First-principles data

- pristine RuAl(110), C atom (in CO; bonded to O, and to 2 Ru of the surface) of reacted tricarbonyl(2,3-dimethylbutadiene)ruthenium (split into C8H10O2Ru (on Al and Ru) and CO (on Ru)), surface concentration Γ = 1.00 nm⁻²: RPBE ΔSCF on r²SCAN+rVV10 geometries (remark: its lab check passed, but had no case like this; other products may be lower) binding energy of the C 1s photoemission line (zero at the Fermi level, calibrated using one measured line) 285.37 eV
- (0001) face of beta-Si₃N₄ carrying 6.0 NH₂ sites and 6.0 NH sites per nm², gain peak (mostly the twist of NH2 bonded to two Si; the lower in wavenumber of 2 such) in the infrared difference spectrum (after less before, reacting groups only, field normal to the surface, 20 cm-1 line width) of the step N-H* + MoF6 → N-MoF5* + HF, in-plane cell area of 1.5 nm²: r²SCAN+rVV10 (remark: not checked against measurements; the product may have lower forms) infrared intensity per cell of a single line as high as the gain peak 190 km/mol
- (Zn, Hf) co-doped layered hexagonal GaN with 16.7% Zn and 16.7% Hf on the cation sites, layers held flat, unstressed, disorder represented by a single Ga₃₂Zn₈Hf₈N₄₈ quasirandom cell: DFT (LDA) (remark: not checked against measurements) relative energy (wurtzite phase = 0) 274.7 meV per formula unit
- a-InGaZnO₄ (low density, 5.24 g/cc), O atom (bonded to 2 In, 1 Ga and 1 Zn; 3.63 Å from the defect) at interstitial H (charge -1; as H on metal; nearest metals In at 1.8 Å, In at 2.8 Å, Ga at 3.0 Å, Zn at 3.2 Å and In at 3.3 Å): DFT-r2SCAN (remark: not checked against measurements; a learned potential made the glass; usually not the lowest form at this charge; includes a lasting rearrangement of the glass; without the cell's charged background, about 0.2 eV higher per unit of positive charge; with the core hole its sign may differ) O 1s binding energy shift without final-state effects, relative to the O average in the defect-free film 0.26 eV, O 1s binding energy shift without final-state effects, relative to the same atom in the absence of the defect 0.09 eV